{"compound": "amorphous SiO2 with 4.1 OH per nm²", "system": "reaction Mo(CO)6 → Mo(CO)5* + CO at a full inhibitor layer of 2,2,6,6-tetramethyl-3,5-heptanedione (enol) (bound by Hthd + OH* → C11H19O2* + H2O; 1.4 per nm²), less one molecule per cell,, 1.45 nm² cell, gas at 10 Pa", "method": "transition-state theory on optB88-vdW//r2SCAN+rVV10", "remark": "not checked against measurements; one patch of a glass that a learned potential made; the slab has a lower form; with estimated vibrations", "EA (Arrhenius) for volatile product desorption at 250 °C [eV]": 0.29, "log10 k_des (k_des in s⁻¹) for the gaseous product at 250 °C": 10.7}